amorphous SiO2 with 4.1 OH per nm², etch step (*O)Si(OH)3 + H3PO4(g) → *OH + Si(OH)3(OPO(OH)2)(g) (H3PO4 breaking the last Si-O back bond; once the site has reacted with 2 H2O), at the Si that starts bonded to O at 1.61, O at 1.61, O at 1.63 and O at 1.65 Å, whose 1.63 Å bond breaks, 1.45 nm² cell / transition-state theory on r2SCAN+rVV10 (remark: this method missed its lab check on barriers; a higher saddle may lie on the way; one patch of a glass that a learned potential made; one site of one small amorphous model; the products lie above the transition state; the surface is metastable, as it has a lower form) / log10 of the rate of crossing the barrier in s⁻¹ (from the gas at 1 Torr, per free site, 600 °C): -3.8 / log10 of the rate constant of crossing the barrier in s⁻¹ (from the adsorbed state, 25 °C): -20.0 / log10 of the rate constant of crossing the barrier in s⁻¹ (from the adsorbed state, 250 °C): -6.8 / log10 of the rate constant of crossing the barrier in s⁻¹ (from the adsorbed state, 600 °C): 0.2
Si(100)-(2×1) surface with every surface dimer terminated by one Cl per atom, etch step (*Si)2(*SiCl)GeCl + HCl(g) → (*Si)2GeCl2 + *SiHCl (HCl breaking the Ge-Si dimer bond; Ge in place of the reacting Si atom), 1.18 nm² slab cell / transition-state theory on ωB97M-V//r2SCAN+rVV10 (remark: r2SCAN+rVV10 missed its lab check on barriers; a lower path may exist) / log10 of the rate of crossing the barrier in s⁻¹ (from the gas at 1 Torr, per free site, 25 °C): -31.5 / log10 of the rate of crossing the barrier in s⁻¹ (from the gas at 1 Torr, per free site, 250 °C): -16.7 / log10 of the rate of crossing the barrier in s⁻¹ (from the gas at 1 Torr, per free site, 600 °C): -8.6 / log10 of the rate constant of crossing the barrier in s⁻¹ (from the adsorbed state, 25 °C): -24.9 / log10 of the rate constant of crossing the barrier in s⁻¹ (from the adsorbed state, 250 °C): -9.2